Simulation summary

Task: estimate the RPA@r2SCAN result for KCoSe₂ in R3m.
Answer: ΔH_f -0.69 eV per atom

Task: estimate the DFT (LDA) result for Cs₂Ga₂As₂O in C2/m.
Answer: ΔH_f -0.94 eV per atom

Q: What does MS-B86bl give for Hf₃PtSe₈ in P-3m1 (remark: doubtful: it includes the strain energy of another functional's geometry)?
A: The ΔH_f is -1.06 eV per atom.

Q: What does WC give for NiAuTe in F-43m?
A: The ΔH_f is -0.03 eV per atom.

Q: What does optB88-vdW give for Ta4InC2P in P-6m2?
A: The ΔH_f is -0.60 eV per atom.

Task: estimate the WC result for HgBr₃ in C2 (remark: doubtful: it includes the strain energy of another functional's geometry).
Answer: ΔH_f -0.48 eV per atom

Q: What does DFT (r2SCAN) give for Hf₂ZrTa₃Fe₆ in Cmmm?
A: The ΔH_f is -0.07 eV per atom.

Task: estimate the RPA@r2SCAN result for CaAg₂Se₂ in P-3m1.
Answer: ΔH_f -0.97 eV per atom

Q: What does DFT (LDA) give for In₂BiSbSe₄ in P2/m?
A: The ΔH_f is -0.33 eV per atom.

Q: What does DFT (LDA) give for W₃Ge₄Si₂ in C222 (remark: doubtful: it includes the strain energy of another functional's geometry)?
A: The ΔH_f is -0.03 eV per atom.

Task: estimate the DFT (LDA) result for MgY₃O in Pm-3m.
Answer: ΔH_f -1.42 eV per atom

Task: estimate the BEEF-vdW result for Ag₂HgSnSeS₃ in Cm.
Answer: ΔH_f -0.24 eV per atom

Task: estimate the rVV10 result for Zr2PbGeS6Se2 in Cm.
Answer: ΔH_f -0.92 eV per atom

Task: estimate the BLYP result for HfZrPtTe₄S₂ in Cm (remark: doubtful: it includes the strain energy of another functional's geometry).
Answer: ΔH_f -0.70 eV per atom

Q: What does DFT (r2SCAN) give for Li₂AgCl₃ in Immm?
A: The ΔH_f is -1.50 eV per atom.

Q: What does PET-OMat-S (machine-learned potential) give for TaWTi2C4 in Pmm2?
A: The ΔH_f is -0.18 eV per atom.

Q: What does DFT (r2SCAN) give for In₂Ga₅AlN₈ in P3m1 (remark: doubtful: two programs disagree under PBEsol)?
A: The ΔH_f is -0.57 eV per atom.

Q: What does WC give for Ga₇P₄As₂Sb in R3m (remark: doubtful: it includes the strain energy of another functional's geometry)?
A: The ΔH_f is -0.30 eV per atom.

Q: What does RPA@r2SCAN give for WMoCrC₃ in P-6?
A: The ΔH_f is -0.09 eV per atom.

Q: What does HSE06+D3(BJ) give for orthorhombic CuGeO₃ (remark: not the ground state)?
A: The ΔH_f is -1.31 eV per atom.

Q: What does MS1 give for Na₃Sr₃AsSb₂ in P-62m?
A: The ΔH_f is -0.89 eV per atom.

Q: What does BEEF-vdW give for BaSr₂Zn in I4/mmm?
A: The ΔH_f is -0.13 eV per atom.

Q: What does DFT-PBEsol give for In2Ga3Al2As7 in R3m?
A: The ΔH_f is -0.29 eV per atom.

Task: estimate the rev-vdW-DF2 result for Fe₃Co₄Ge in P4/mmm (remark: doubtful: it includes the strain energy of another functional's geometry).
Answer: ΔH_f -0.08 eV per atom